## Nb₃CoNi₂Si₃ [P3m1], (0001) plane strained biaxially by +0.5%
r2SCAN results
total energy per atom referenced to zero strain: 0.528 meV atom⁻¹
average in-plane stress (tensile positive): 1.354 GPa

## Pd (palladium), (111) plane strained biaxially by +0.75%
GFN1-xTB (tight binding) results
total energy per atom referenced to zero strain: 0.523 meV atom⁻¹
average in-plane stress (tensile positive): 0.760 GPa

## GeSi₇ [Cm], +1.6% biaxial strain parallel to (010), zero out-of-plane strain
r2SCAN results
remark: doubtful
total energy per atom referenced to zero strain: 7.377 meV atom⁻¹

## Bi₄SSeTe₄ [R3m], -2% axial strain in the [11-20] direction
r²SCAN+rVV10 results
total energy per atom referenced to zero strain: 2.450 meV atom⁻¹
stress along the uniaxial loading direction (positive for tension): -1.207 GPa

## RbBrCl₂ [R-3m], +2% biaxial strain parallel to (0001), zero out-of-plane strain
PBEsol results
total energy per atom referenced to zero strain: 0.938 meV atom⁻¹
average in-plane stress (tensile positive): 0.576 GPa

## Rb₂Sn₂O₃ [R-3m], [1-100], [0001] shear strain component = +1.2%
SevenNet-l3i5+D3(BJ) (machine-learned potential) results
total energy per atom referenced to zero strain: 0.130 meV atom⁻¹
shear component of the stress tensor: 0.152 GPa

## Ag₉Cu [P4/m], (100) plane strained biaxially by +1.5%
GFN1-xTB (tight binding) results
total energy per atom referenced to zero strain: 2.193 meV atom⁻¹
average in-plane stress (tensile positive): 1.182 GPa

## In₄NAs₂Sb [R3m], under uniaxial strain of -3% in the [0001] direction, other dimensions fixed
PET-OMat-S (machine-learned potential) results
total energy per atom referenced to zero strain: 8.344 meV atom⁻¹
stress along the uniaxial loading direction (positive for tension): -3.270 GPa

## zinc silicate-V [Imma], (001) plane strained biaxially by +1.5%
PET-OMAD-S (machine-learned potential) results
total energy per atom referenced to zero strain: 3.478 meV atom⁻¹
average in-plane stress (tensile positive): 3.603 GPa

## CuAuSn [I4/mmm], +1.2% axial strain in the [100] direction
SevenNet-l3i5 (machine-learned potential) results
total energy per atom referenced to zero strain: 0.477 meV atom⁻¹
stress along the uniaxial loading direction (positive for tension): 0.682 GPa

## Ta₃NbO₁₀ [P1], under uniaxial strain of +3% in the [100] direction, other dimensions fixed
PET-OMat-S+D3(BJ) (machine-learned potential) results
total energy per atom referenced to zero strain: 6.997 meV atom⁻¹
stress along the uniaxial loading direction (positive for tension): 6.005 GPa

## Sb₄Te₃ [R-3m], -3% axial strain in the [11-20] direction
N12 results
total energy per atom referenced to zero strain: 4.406 meV atom⁻¹
stress along the uniaxial loading direction (positive for tension): -1.405 GPa

## Zr₅TaGe₄ [P4/m], (001) plane strained biaxially by -2%
r2SCAN results
total energy per atom referenced to zero strain: 14.43 meV atom⁻¹
average in-plane stress (tensile positive): -6.175 GPa

## In₄Al₃Sb₂As₅ [R3m], (10-10) plane strained biaxially by -2.4%
PET-OMat-S (machine-learned potential) results
total energy per atom referenced to zero strain: 10.46 meV atom⁻¹
average in-plane stress (tensile positive): -2.429 GPa

## AgAu₂Pb [Cmc2₁], (100) plane strained biaxially by -2.25%
MACE-MPA-0 (machine-learned potential) results
total energy per atom referenced to zero strain: 2.206 meV atom⁻¹
average in-plane stress (tensile positive): -0.635 GPa

## kesterite-type copper zinc germanium sulfide, -3% axial strain in the [110] direction
LDA results
total energy per atom referenced to zero strain: 5.638 meV atom⁻¹
stress along the uniaxial loading direction (positive for tension): -3.311 GPa